DFT results

DFT-HSE06 predicts that a neutral Te vacancy (site 4 of 5) in Mg2Cd4SeTe5 (Pmm2) (24-atom cell, from the pure elements) (remark: doubtful: it includes the strain energy of another functional's geometry) has a formation energy of 3.09 eV. DFT-HSE06 gives a (100) slab of Al5P2As3 (C2) (thickness t = 4.4 Å) an ionization potential of 5.07 eV. HISS gives a (010) slab of CaP4 (P21/c) (thickness t = 7.7 Å) a calculated smallest direct gap of 1.557 eV. AM05 gives the (11-20) surface of LiSrP (P63/mmc) (4.3 Å film) a calculated smallest direct gap of 0.942 eV. BLYP predicts that AgAu8Cu6 (R-3) has a DOS near EF (about ±0.4 eV) of 0.298 states/eV per atom. DFT-HSE06 gives the (010) surface of orthorhombic BeSiN2 (Pna21) (8.6 Å film) a calculated smallest direct gap of 4.914 eV. DFT-PBEsol gives the (100) surface of BeAg2SnSe4 (I-4) (5.9 Å film) (remark: doubtful: the gap is so narrow that the bands may be crossed or inverted) a calculated energy band gap of 0.13 eV. AM05 gives Ge on the Si site (GeSi) in Sc2Rh5B2Si (P4/mbm) (substitution level 1/4) a DOS near EF (about ±0.4 eV) of 0.274 states/eV per atom. DFT-r2SCAN gives Co on the vanadium site (Co_{V}) in rhombohedral vanadium trioxide (substitution level 1/16) a DOS near EF (about ±0.4 eV) of 0.494 states/eV per atom, a spin polarization around the Fermi energy of 89.12 %, a net μ_spin per cell of 30 μB and a highest spin moment of any atom of 1.662 μB. optB88-vdW gives Sc2Mn2PbSi (Imma) (remark: doubtful: it includes the strain energy of another functional's geometry) a mixing enthalpy with respect to P4/nmm ScMnPb and P4/nmm ScMnSi of 112.9 meV atom⁻¹. PET-OMat-S (machine-learned potential) gives a neutral Li vacancy in LiH2SeI (Pmma) (40-atom cell, from the pure elements) a formation energy of 2.24 eV. DFT-r2SCAN predicts that Hf3ZrTa4Nb4 (Cm) has a DOS near EF (about ±0.4 eV) of 1.210 states/eV per atom and a mixing enthalpy with respect to P3m1 HfTaNb and P3m1 ZrTaNb of 0.134 meV atom⁻¹. DFT-HSE06 predicts that Ti3VAl2C2 (P-3m1) has an incompressibility of 166 GPa. DFT-HSE06 gives a (111) slab of Ti3Ga (Pm-3m) (thickness t = 9.2 Å) a calculated energy band gap of 0.00 eV. r2SCAN-L gives a sheet of Hf2TaSe6 (C2/m) (1 layer) a DOS near EF (about ±0.2 eV) of 0.335 states/eV per atom. DFT-HSE06 predicts that Ni substituting for Pt (next to 12 Pt) in Pt7Cu (Fm-3m) (1 in 28) has a DOS near EF (about ±0.4 eV) of 0.836 states/eV per atom. PET-OMAD-S+D3(BJ) (machine-learned potential) predicts that BeZn4Se3Te2 (Imm2) has a modulus of rigidity (Hill average) of 28.20 GPa, a polycrystalline Young's modulus (Hill) of 73.86 GPa, a polycrystalline Poisson's ratio ν (Hill average) of 0.310, a longitudinal wave speed cL in a polycrystal of 4.271 km/s, a vt (polycrystal) of 2.243 km/s and an elastic-constant Debye temperature TD of 264.2 K. DFT (LDA) predicts that a (100) slab of MgIrZn2 (I-4m2) (thickness t = 5.6 Å) (remark: doubtful) has a DOS near EF (about ±0.2 eV) of 0.396 states/eV per atom. DFT-HSE06 gives Hf3ZrNi4Ga2Sb2 (C2) a calculated energy band gap of 0.64 eV. rVV10 gives PbSnSe2 (P4/nmm) (remark: doubtful: it includes the strain energy of another functional's geometry) a heat of formation of -0.51 eV per atom. DFT (LDA) gives Sb on the Se site (SbSe) (site 5 of 6) in Rb2ZnP2Se6 (P-1) (substitution level 1/24) a net μ_spin per cell of 1 μB and a highest spin moment of any atom of 0.697 μB. HISS gives a (110) slab of CsCl-type CaPd (thickness t = 9.8 Å) a calculated energy band gap of 0.00 eV. DFT-PBEsol predicts that Au on the Rh site (AuRh) (site 1 of 3) in Sr2Rh4AgSb3 (P-4m2) (substitution level 1/16) has a DOS near EF (about ±0.4 eV) of 0.646 states/eV per atom. DFT-PBEsol predicts that a (11-20) film of ScInS2 (about 7 Å thick, orientation given in the ordered crystal's axes, with oxygen in place of the outermost sulfur) has an E_vac − E_CBM of 3.18 eV.